| formula | case | functional | remark | ionization potential [eV] |
|---|---|---|---|---|
| MoSe2 | two-dimensional crystal, uniaxial strain ε_yy = +1%, y in-plane and ⊥ shortest lattice vector | DFT (PBEsol) | - | 5.38 |
| GeBi2SeTe3 | two-dimensional crystal | PBE0@PBE | doubtful | 5.72 |
| SnGeSb4Te8 | sheet | HSE06@PBE | doubtful | 5.19 |
| Al2SeS | two-dimensional crystal | DFT (r2SCAN) | - | 6.18 |
| WMoSe4 | sheet, +1.5% biaxial strain in its plane | DFT (PBE) | - | 5.25 |
| GaSe | two-dimensional crystal | DFT (PBE) | - | 5.84 |
| MgHgCl4 | two-dimensional crystal | DFT (PBEsol) | - | 7.52 |
| GeSe | sheet, +3% uniaxial strain along a shortest lattice vector | DFT (PBEsol) | doubtful: the k-points may have missed a band edge, or a crossing of bands | 4.42 |
| In3Se2S | two-dimensional crystal, in-plane ε_xx = ε_yy = +1.5% | optB86b-vdW | doubtful | 6.17 |
| CrI3 | two-dimensional crystal, in-plane ε_xx = ε_yy = +0.75% | DFT (PBEsol) | - | 5.68 |
| In8Te2Se5S | two-dimensional crystal, uniaxial strain ε_yy = -1.5%, y in-plane and ⊥ shortest lattice vector | DFT (PBEsol) | - | 5.85 |
| SnPtSe4 | two-dimensional crystal, in-plane ε_xx = ε_yy = -3% | DFT (r2SCAN) | - | 5.59 |